## atomic silicon (one atom) on a pristine freestanding monolayer h-BN nanosheet
r2SCAN+rVV10 results
remark: barely checked against measurements
Eb (most stable site, vs. free atom, positive when bound): 0.75 eV

## Cu in Fm-3m, no. 225, substitutional Ru-F pair (both on Cu sites), supercell of 108 sites, relaxed pair distance 4.34 Å, unrelaxed 4.37 Å, 1 shared host neighbour
RPBE on rescaled r2SCAN geometries results
remark: the same calculation in r2SCAN missed its lab check on indium's pairs in Cu and Ag
binding energy of the complex (positive if association is favoured): 0.024 eV